{"compound": "orthorhombic Ga2Al2BiAs3", "space_group": "#42", "method": "GGA-PBE", "remark": "doubtful: it includes the strain energy of another functional's geometry", "energy of mixing from GaAlBi2 and GaAlAs2 in the P-4m2 structure [meV/atom]": 35.94}